{"formula": "BeZnGe2N4", "sg": "I-4", "xc": "PBEsol", "lowest zone-centre optic mode frequency (negative when imaginary) [cm-1]": 196.9, "average lattice thermal conductivity at 300 K [W/mK]": 50.03, "basal-plane (⊥ c) lattice thermal conductivity at T = 300 K [W/mK]": 47.31, "lattice contribution to the c-axis thermal conductivity at 300 K [W/mK]": 55.49, "average lattice thermal conductivity of the isotopically pure crystal at 300 K [W/mK]": 59.25}
{"formula": "GeSiC", "sg": "P3m1, no. 156", "case": "under an applied pressure of 6 GPa", "xc": "r²SCAN", "change in cell volume [%]": -4.026}
{"formula": "Ta4CuGa", "sg": "I422", "xc": "PBEsol", "remark": "without LO-TO splitting", "highest Γ-point phonon frequency [cm-1]": 282}
{"formula": "hafnium ruthenium silicide (HfRu2Si2)", "sg": "I4/mmm, no. 139", "case": "same cell size and shape as HfNi2Si2", "xc": "r²SCAN", "phonon-induced electrical resistivity parallel to the basal plane at 300 K [μΩ·cm]": 17.57, "e-ph resistivity at 300 K (I ∥ c) [μΩ·cm]": 12.03, "electron-phonon coupling constant λ": 0.528, "mean free path l_e of conduction electrons at 300 K [nm]": 5.743}
{"formula": "zincblende indium phosphide", "xc": "WC", "calculated energy gap [eV]": 0.45, "experimental value": "band gap 1.35 eV (sphalerite, at Γ)"}
{"formula": "platinum aluminum boride (Pt6Al2B)", "sg": "Fm-3m, no. 225", "case": "same cell size and shape as Rh6Al2B", "xc": "HSE06", "calculated energy gap [eV]": 0.00}
{"formula": "barium strontium calcium oxide (BaSrCa2O4)", "sg": "P4/mmm, no. 123", "xc": "PBEsol", "remark": "doubtful", "hole effective mass (harmonic mean over directions) [mₑ]": 0.781}
{"formula": "W3Mo3Al2", "sg": "R32", "xc": "LDA", "atomic volume [Å³/atom]": 14.8}
{"formula": "Pb2HgSeTe2", "sg": "Imm2, no. 44", "xc": "PBEsol", "E_form [eV/atom]": -0.27}
{"formula": "Sn3Ge4C", "sg": "P3m1, no. 156", "case": "under uniaxial strain of +2% in the [0001] direction, other dimensions fixed", "xc": "PBEsol+D3(BJ)", "remark": "doubtful", "average DOS within approximately ±0.2 eV of the Fermi level [states/eV per atom]": 0.139}
{"formula": "titanium zirconium nickel antimonide (Ti2ZrNi4Sb4)", "sg": "I-42m, no. 121", "case": "+1.5% [100]/[001] shear strain", "xc": "DD-r2SCANH+SOC", "calculated smallest valence-to-conduction band gap at the same k-point [eV]": 1.325}
{"formula": "ZrPt2Se4Te2", "sg": "P-3m1, no. 164", "xc": "HISS", "calculated energy gap [eV]": 0.00}